Computed values

[r2SCAN on r2SCAN+rVV10 geometries] clean m-ZrO₂(1̄11), surface Zr atom (bonded to 6 O and H; 0.8 Å below the adsorbate-free surface's top heavy atom; one of 2 alike) beside reacted trisilylamine (split into SiH3 (on O) and H6NSi2 (on Zr)), coverage 0.75 per nm² (remark: other products may be lower): initial-state Bader charge of Zr (no core hole) = 2.62 e, final-state partial charge on Zr from Bader analysis, including the charge of the core hole = 2.66 e, spread of initial-state Zr 3d5/2 binding-energy shifts over like sites (maximum minus minimum) = 0.31 eV